First-principles data

1. rhombohedral PtTe (space group R-3m), Mo on the Pt site, 1/14 substitution: LDA (remark: doubtful: it includes the strain energy of another functional's geometry) ΔE_sub 0.92 eV
2. tetragonal Ni2Si3Ti (space group I4/mmm), Pd on the Ni site (5-fold site), 1/16 substitution: GGA-PBEsol (remark: doubtful: it relaxed to a cell whose proportions differ from the given one's by over 8%) ΔE_sub 0.89 eV
3. GaNTi2 MAX phase, Hf on the Ti site, 1/16 substitution: HSE06 ΔE_sub 0.54 eV
4. cubic Ag5Y (space group F-43m), In on the Ag site (6-fold site), 1/20 substitution: r²SCAN+SOC (remark: doubtful: it includes the strain energy of another functional's geometry) ΔE_sub -0.39 eV
5. tetragonal AsBiLi2Mg2 (space group P-4m2), Cd on the Mg site, 1/8 substitution: PET-OMat-S (machine-learned potential) ΔE_sub 0.62 eV
6. 6R-TaSe2 (space group R3m), Mn substituting for Ta (site 2 of 2), 1 in 8: rVV10 ΔE_sub 1.17 eV
7. skutterudite iridium triarsenide, Os on the Ir site, 1/8 substitution: PET-OMat-S (machine-learned potential) ΔE_sub 0.88 eV
8. tetragonal AgBaGeMg2 (space group I4mm), Si on the Ge site, 1/5 substitution: TM (remark: doubtful: it includes the strain energy of another functional's geometry) ΔE_sub 0.38 eV
9. trigonal CdSe3Zn2 (space group P3m1), Cu on the Zn site (site 1 of 2), 1/8 substitution: PET-OMat-S (machine-learned potential) ΔE_sub 1.35 eV
10. tetragonal F4La2S2Sr (space group I4/mmm), As on the S site, 1/8 substitution: r²SCAN+D3(BJ) (remark: doubtful: it includes the strain energy of another functional's geometry) ΔE_sub 3.55 eV
11. tetragonal NNbO2Sr (space group P4mm), La on the Sr site, 1/8 substitution: r²SCAN ΔE_sub -0.70 eV
12. monoclinic silver(I) carbonate, Se on the C site, 1/6 substitution: r²SCAN (remark: doubtful) ΔE_sub 2.23 eV